Si–Si bond rupture in aqueous medium with HF as the etching species (silicon represented by the cluster SiH(SiH3)2–SiH3), associative path, 1 extra explicit water, 1 M etchant / ωB97M-V/C-PCM//B3LYP-D4 (remark: this method missed its lab check) / Gibbs energy of activation at 25 °C taken as the largest increase from the reactants or any preceding minimum 187.0 kJ/mol / lg(k/s⁻¹) per bond from Eyring theory at 25 °C and c(etchant) = 1 mol/L -20.0
Si-O bond breaking by F⁻(aq) in SiO2 modeled as a SiF3-OSi(OH)3 cluster, associative path, 1 extra explicit water, 1 M etchant / ωB97M-V/C-PCM//B3LYP-D4 (remark: this method missed its lab check; with so few waters the barrier may be far off) / Gibbs energy of activation at 25 °C taken as the largest increase from the reactants or any preceding minimum 70.4 kJ/mol / lg(k/s⁻¹) per bond from Eyring theory at 25 °C and c(etchant) = 1 mol/L 0.5
aqueous oxidation of the Si-Si bond of SiH(NH2)2-SiH3 (a cluster model of silicon-rich nitride) by H2O2, extra explicit H2O: 3, etchant: 1 mol/L, reaction type: multistep oxidation / PBE0-D3(BJ)/SMD//B3LYP-D4 (remark: this method missed its lab check; rough, as its top isn't a saddle) / Gibbs energy of activation at 25 °C taken as the largest increase from the reactants or any preceding minimum 54.5 kJ/mol / lg(k/s⁻¹) per bond from Eyring theory at 25 °C and c(etchant) = 1 mol/L 3.3
aqueous-phase hydrolysis of the Ti-O linkage by H3O⁺ in the Ti(OH)F2-OTi(OH)3 cluster representing TiO2, hydrolytic pathway, 1 M etchant, 3 added explicit waters / PBE0-D3(BJ)/SMD//B3LYP-D4 (remark: this method missed its lab check; the metal has fewer neighbors than in many solids, so may react far more easily than its film; the metal may hold too few waters; ωB97M-V's barriers on metals are below measured ones; forms with a further bridge, which can be much lower, were left out) / Gibbs energy of activation at 25 °C taken as the largest increase from the reactants or any preceding minimum 43.9 kJ/mol / lg(k/s⁻¹) per bond from Eyring theory at 25 °C and c(etchant) = 1 mol/L 5.1
H3PO4-aided Si-O hydrolysis step in aqueous etching of Ga silicate (cluster model SiF3-OGa(OH)2(H2O)), 3 added explicit waters, c(etchant) = 1 mol/L, along the associative path / ωB97M-V/SMD//B3LYP-D4 (remark: this method missed its lab check; the vibrations don't confirm a saddle; the metal has fewer neighbors than in many solids, so may react far more easily than its film; the metal may hold too few waters; forms with a further bridge, which can be much lower, were left out) / Δ‡G at 25 °C (greatest increase from the reactants or any preceding local minimum, counting those off the path) 31.4 kJ/mol / lg(k/s⁻¹) per bond from Eyring theory at 25 °C and c(etchant) = 1 mol/L 7.3
the aqueous cleavage of the Al-O bond of AlCl2(H2O)-OAl(OH)2(H2O) (a cluster model of Al2O3) by HF with H3O⁺, 3 further explicit waters, etchant at 1 mol/L, its parts already together, a path on which the metal first binds the new group / PBE0-D3(BJ)/SMD//B3LYP-D4 (remark: this method missed its lab check; the metal has fewer neighbors than in many solids, so may react far more easily than its film; the metal may hold too few waters; ωB97M-V's barriers on metals are below measured ones; forms with a further bridge, which can be much lower, were left out) / Gibbs energy of activation at 25 °C taken as the largest increase from the reactants or any preceding minimum 37.4 kJ/mol / log10(k_Eyring/s⁻¹) per bond at 25 °C with 1 mol/L pre-associated etchant 6.2
water-induced Si–Br bond scission in the Si(SiH3)3–Br cluster model of post-halogen-etch Si in aqueous media, alt. to lowest path found, direct mechanism with no adduct intermediate, pure H₂O, 4 additional explicit H₂O / ωB97M-V/C-PCM//B3LYP-D4 (remark: this method missed its lab check; rough, as a constrained structure stands in for a saddle) / Gibbs energy of activation at 25 °C taken as the largest increase from the reactants or any preceding minimum 39.8 kJ/mol
the aqueous cleavage of the Si-O bond of Si(OH)3-OB(OH)2 (a cluster model of borosilicate glass) by H2F3⁻, 3 further explicit waters, etchant at 1 mol/L, associative path / LC-ωPBE-D3(BJ)/SMD//B3LYP-D4 (remark: this method missed its lab check) / Gibbs energy of activation at 25 °C taken as the largest increase from the reactants or any preceding minimum 44.2 kJ/mol / lg(k/s⁻¹) per bond from Eyring theory at 25 °C and c(etchant) = 1 mol/L 5.0